Simulation summary

Compound & Space group & System & Functional & Remark & Result & observed \\
\hline
Y$_2$SeS$_2$ & C2/c, no. 15 & - & vdW-DF3-opt1 & - & mixing energy relative to Y$_2$Se$_3$ and Y$_2$S$_3$ in the C2/c structure -5.002 meV/atom & - \\
SnHgAg$_2$S$_2$TeSe & P1, no. 1 & - & GGA-PBEsol & - & aggregate shear-wave velocity V$_S$ 1.491 km/s; θ$_D$ from the mean sound velocity 167.5 K & - \\
SrRu2O6 & P-31m & -4.5% biaxial strain in the (0001) plane & r²SCAN & - & elastic strain energy 42.20 meV/atom; mean in-plane normal stress in the tension-positive convention -10.32 GPa & - \\
Mg2Zn3SSe4 & R3m & - & GGA-PBEsol & - & ΔE$_f$ -0.9 eV per atom & - \\
Al$_2$BP$_2$As & P3m1, no. 156 & biaxial ε$_∥$ = -1%, (10-10) plane & HSEsol & - & calculated smallest valence-to-conduction band gap at the same k-point 1.996 eV & - \\
Ca$_2$BaSb$_2$ & P-3m1, no. 164 & - & r²SCAN & - & volume 39 Å3/atom & - \\
tetragonal zircon VBiO$_4$ & - & +1.6% [100] uniaxial strain, lateral dimensions fixed & PBE0 & - & calculated bandgap 4.7 eV & - \\
ScYRb$_2$S$_4$ & P-3m1, no. 164 & - & r2SCAN+D3(BJ) & - & ΔE$_f$ -2.2 eV per atom & - \\
cristobalite-type BAsO$_4$ & - & biaxial ε$_∥$ = -2.4%, (110) plane & r²SCAN & - & min. optical phonon freq. at Γ (imag. as negative) 215.4 cm⁻¹; κ$_l$,avg (300 K) 40.31 W m⁻¹ K⁻¹; in-plane (⊥ c) lattice thermal conductivity at 300 K 42.24 W m⁻¹ K⁻¹; lattice contribution to the c-axis thermal conductivity at 300 K 36.45 W m⁻¹ K⁻¹; κ$_l$,avg (300 K, no isotope scattering) 40.43 W m⁻¹ K⁻¹ & - \\
Pb$_2$MgBr$_5$Cl & Cm, no. 8 & - & GGA-PBEsol & - & min. optical phonon freq. at Γ (imag. as negative) 31.37 cm⁻¹; ⟨ε$_∞$⟩ 4.540; static refractive index n(0) averaged over directions 2.131 & - \\
CuIrHf & Cmcm, no. 63 & biaxial ε$_∥$ = +1.6%, (010) plane & r²SCAN & - & volume 16 Å3/atom & - \\
GaInCuAgTe$_4$ & I-4, no. 82 & - & LDA & doubtful: the gap is so narrow that the bands may be crossed or inverted & calculated bandgap 0.1 eV & - \\
LaHgS2 & Pmma & on the lattice of LaAuS2 & r²SCAN & - & average DOS within approximately ±0.2 eV of the Fermi level 0.617 states/eV per atom & - \\
Cd$_4$Hg$_2$S$_3$Se$_3$ & P3m1, no. 156 & using the Hg$_2$Zn$_4$S$_3$Se$_3$ cell parameters & HSE & - & calculated bandgap 1.2 eV & - \\
BaO$_2$ & C2/m, no. 12 & - & r²SCAN & - & calculated density 5.651 g/cm³; lattice parameter a 7.845 Å; unit cell dimension b 3.809 Å; conventional unit cell angle β 119.0 deg; mean Ba-site bond distance (CN = 8) 2.767 Å & BaO2 (tetragonal, I4/mmm): density = 5.43 g/cm³ \\
TiTaSi2 & P2/m & - & GGA-PBEsol & - & average DOS within approximately ±0.2 eV of the Fermi level 0.742 states/eV per atom; mean magnitude of the group velocity on the Fermi surface 4.345 10⁵ m/s; Hill-averaged shear modulus G$_H$ 41.29 GPa; Young's modulus (Voigt–Reuss–Hill average) 114.4 GPa; ν$_{VRH}$ 0.385; longitudinal acoustic velocity (polycrystalline average) 5.311 km/s & - \\